Computed values

- alpha-aluminum oxide (R-3c), Ca substituting for Al (Ca_Al), net spin moment: 2 μB for charge +1, 1 μB for charge 0: r²SCAN (remark: from an extrapolated curve; such barriers missed their lab check, and real ones can be far lower) classical thermal barrier for hole capture from the 1D configuration-coordinate model, starting charge state 0 0.10 eV, ΔEb for h⁺ capture (Marcus), initial charge state 0 0.11 eV
- 4H-silicon carbide (P6_3mc), Be substituting for C (Be_C), at the k site of C, total magnetic moment 1 μ_B for q = -1 and 0 μ_B for q = -2: HSE (remark: the same atoms are lower as another defect; from an extrapolated curve; such barriers missed their lab check, and real ones can be far lower) classical thermal barrier for hole capture from the 1D configuration-coordinate model, starting charge state -2 2.03 eV
- monoclinic HfO2 (P21/c), Nb on Hf's site next to a vacancy of O, on the O site with 4 Hf neighbours at a mean 2.20 Å, net spin 0 μB at charge +1 and 1 μB at charge 0: r²SCAN (remark: such barriers missed their lab check, and real ones can be far lower) ΔEb for electron capture, q = +1 (classical, from potential energy curves along the configuration coordinate) 0.14 eV, activation barrier for capture of an electron at charge +1, Marcus model 0.12 eV
- diamond cubic Si (Fd-3m), interstitial N, net spin 1 μB at charge 0 and 0 μB at charge -1, in a metastable form at charge -1: HSE (remark: such barriers missed their lab check, and real ones can be far lower) ΔEb for electron capture, q = 0 (classical, from potential energy curves along the configuration coordinate) 0.01 eV, activation barrier for capture of an electron at charge 0, Marcus model 0.01 eV, ΔEb for h⁺ capture (Marcus), initial charge state -1 0.92 eV
- GaN (gallium(III) nitride), Au substituting for Ga (Au_Ga), net spin moment: 2 μB for charge 0, 1 μB for charge -1: HISS (remark: from an extrapolated curve; such barriers missed their lab check, and real ones can be far lower) ΔEb for electron capture, q = 0 (classical, from potential energy curves along the configuration coordinate) 1.77 eV, classical thermal barrier for hole capture from the 1D configuration-coordinate model, starting charge state -1 1.23 eV
- beta-silicon nitride, interstitial C (C_i), spin-polarized, total moment 1 μB at charge state -1 and 0 μB at charge state -2, not the lowest-energy structure but a metastable one at charge state -2: r²SCAN (remark: one vibration describes it poorly; from an extrapolated curve; such barriers missed their lab check, and real ones can be far lower) classical thermal barrier for hole capture from the 1D configuration-coordinate model, starting charge state -2 0.78 eV
- α-quartz silicon dioxide (P3_221), interstitial N (N_i), spin-polarized, total moment 0 μB at charge state -1 and 1 μB at charge state -2, not the lowest-energy structure but a metastable one at charge state -1: DD-r2SCAN (remark: a lower electronic state was found; one charge is never the lowest (negative U); one vibration describes it poorly; the carrier changes its orbital on the way; such barriers missed their lab check, and real ones can be far lower) ΔEb for electron capture, q = -1 (classical, from potential energy curves along the configuration coordinate) 0.40 eV
- baddeleyite (zirconium dioxide), interstitial F (F_i), spin-polarized, total moment 2 μB at charge state +1 and 1 μB at charge state 0, not the lowest-energy structure but a metastable one at charge state 0: DD-r2SCAN (remark: the same atoms are lower as another defect; the host also self-traps holes; from an extrapolated curve; such barriers missed their lab check, and real ones can be far lower) classical thermal barrier for hole capture from the 1D configuration-coordinate model, starting charge state 0 0.02 eV, ΔEb for h⁺ capture (Marcus), initial charge state 0 0.03 eV
- zinc blende SiGe, Mn substituting for Si (Mn_Si), ordered alloy, total magnetic moment 4 μB for q = -1 and 5 μB for q = -2: r²SCAN (remark: such barriers missed their lab check, and real ones can be far lower) ΔEb for electron capture, q = -1 (classical, from potential energy curves along the configuration coordinate) 0.02 eV, activation barrier for capture of an electron at charge -1, Marcus model 0.02 eV, ΔEb for h⁺ capture (Marcus), initial charge state -2 1.23 eV
- InGaZnO4 (P2/m), interstitial H next to interstitial O, with its cations ordered, net spin 1 μB at charge 0 and 0 μB at charge -1: HISS (remark: one charge is never the lowest (negative U); the carrier changes its orbital on the way; one vibration describes it poorly; from an extrapolated curve; such barriers missed their lab check, and real ones can be far lower) classical thermal barrier for hole capture from the 1D configuration-coordinate model, starting charge state -1 0.07 eV
- wurtzite AlN (P63mc), Si on N's site, net spin 2 μB at charge +1 and 1 μB at charge 0: HSE (remark: the carrier changes its orbital on the way; from an extrapolated curve; such barriers missed their lab check, and real ones can be far lower) ΔEb for electron capture, q = +1 (classical, from potential energy curves along the configuration coordinate) 2.17 eV, classical thermal barrier for hole capture from the 1D configuration-coordinate model, starting charge state 0 1.07 eV
- MgO (magnesia), P substituting for O (P_O), net spin moment: 1 μB for charge +2, 2 μB for charge +1: DD-r2SCAN (remark: one charge is never the lowest (negative U); a lower electronic state was found; one vibration describes it poorly; such barriers missed their lab check, and real ones can be far lower) ΔEb for electron capture, q = +2 (classical, from potential energy curves along the configuration coordinate) 1.66 eV, activation barrier for capture of an electron at charge +2, Marcus model 0.87 eV
- beta-Ga2O3 (C2/m), vacancy of Ga, on the Ga site with 4 O neighbours at a mean 1.84 Å, net spin 2 μB at charge +1 and 1 μB at charge 0: HSE (remark: the same atoms are lower as another defect; one charge is never the lowest (negative U); the host also self-traps holes; from an extrapolated curve; such barriers missed their lab check, and real ones can be far lower) classical thermal barrier for hole capture from the 1D configuration-coordinate model, starting charge state 0 0.04 eV
- C (carbon) (Fd-3m), substitutional Cu (Cu_C), net spin moment: 2 μB for charge -1, 1 μB for charge -2: HSE (remark: the carrier changes its orbital on the way; from an extrapolated curve; such barriers missed their lab check, and real ones can be far lower) ΔEb for electron capture, q = -1 (classical, from potential energy curves along the configuration coordinate) 2.11 eV
- Ge (germanium), substitutional O (O_Ge), net spin moment: 0 μB for charge 0, 1 μB for charge -1: DD-r2SCAN (remark: it has rearranged away from the named sites; from an extrapolated curve; such barriers missed their lab check, and real ones can be far lower) ΔEb for electron capture, q = 0 (classical, from potential energy curves along the configuration coordinate) 0.38 eV, classical thermal barrier for hole capture from the 1D configuration-coordinate model, starting charge state -1 0.09 eV
- bixbyite In2O3 (Ia-3), S on O's site, net spin 0 μB at charge +2 and 1 μB at charge +1: DD-r2SCAN (remark: a lower electronic state was found; one charge is never the lowest (negative U); from an extrapolated curve; such barriers missed their lab check, and real ones can be far lower) ΔEb for electron capture, q = +2 (classical, from potential energy curves along the configuration coordinate) 0.22 eV, activation barrier for capture of an electron at charge +2, Marcus model 0.17 eV
- HfZrO4 (HZO) (Pc), Mg substituting for Hf (Mg_Hf), net spin moment: 1 μB for charge -1, 0 μB for charge -2: r²SCAN (remark: one charge is never the lowest (negative U); such barriers missed their lab check, and real ones can be far lower) ΔEb for electron capture, q = -1 (classical, from potential energy curves along the configuration coordinate) 1.64 eV